DFT results

- Bi2Br9Cs3 in P-3m1: r2SCAN+rVV10 density 4.82 g/cm³, decomposition energy (negative if stable) -19 meV per atom, cohesive energy per atom 2.91 eV per atom; vs expt.: density = 4.65 g/cm³